DFT results

formula; symmetry; theory; remark; ΔH_mix relative to NaLiS2 (P3m1) and NaLiSe2 (P3m1) [meV/atom]
trigonal Na2Li2SeS3; P3m1, No. 156; PET-OMat-S (machine-learned potential); doubtful: the cell and its end members may not have kept one structure; -1.662
trigonal NaLiSeS; P3m1, No. 156; revPBE; doubtful: the cell and its end members may not have kept one structure; 15.68